Q: What does r²SCAN give for MgZnO2 (Pmc21) with Sb on 6.25% of the Zn sites (1.3×10²¹ cm⁻³) (ordered alloy, periodic array of neutral dopants, at the undoped r2SCAN lattice, second-lowest competing form, site symmetry m) (remark: not checked against measurements)?
A: The energy relative to the preferred form with site symmetry m is 0.08 eV, the mean nearest-neighbor distance of Sb is 2.234 Å, the shortest nearest-neighbor distance of Sb is 2.174 Å, the longest nearest-neighbor distance of Sb is 2.265 Å, the displacement of Sb from the lattice site is 0.31 Å and the magnetic moment per dopant is 0.96 μB.